Calculated properties

r2SCAN predicts that Pd$_{4}$Si (Cmmm) has a shear modulus of 57 GPa and a Young's modulus of 154 GPa. Experimentally, Pd4Si (amorphous) has a shear modulus of 35.5 GPa (293 K) and a Young's modulus of 87.9 GPa (298 K, pulse-echo).
r2SCAN predicts that Pd$_{14}$MnLiS$_{16}$ (Cm) has a shear modulus of 29 GPa and a Young's modulus of 80 GPa.
r2SCAN+D4 gives BiScO$_{4}$H$_{2}$ (Cm) a shear modulus of 26 GPa and a Young's modulus of 72 GPa.
r2SCAN+rVV10 gives CuAg$_{2}$AsO$_{4}$ (P1) a shear modulus of 21 GPa and a Young's modulus of 58 GPa.
r2SCAN+rVV10 predicts that Al$_{5}$As$_{3}$Se$_{3}$ (Pmc2$_{1}$) has a shear modulus of 30 GPa and a Young's modulus of 76 GPa.
r2SCAN predicts that Cr$_{5}$Mn$_{2}$SbO$_{12}$ (P$\bar{3}$m1) has a shear modulus of 71 GPa and a Young's modulus of 188 GPa.
r2SCAN predicts that Mg$_{38}$GeO$_{40}$ (P2/m) has a shear modulus of 129 GPa and a Young's modulus of 306 GPa.
PBEsol gives IrRuLaSi$_{2}$ (I$\bar{4}$m2) a shear modulus of 96 GPa and a Young's modulus of 238 GPa.